PtTeCl2 (space group P-1) / HSE / calculated minimum vertical gap between the valence and conduction bands 1.90 eV
AgScS2 (space group R3m, no. 160) / r²SCAN's bands fitted to HSE06's (with spin-orbit coupling) / band-gap energy of the bands employed, from HSE06 with spin-orbit coupling (SOC) 2.04 eV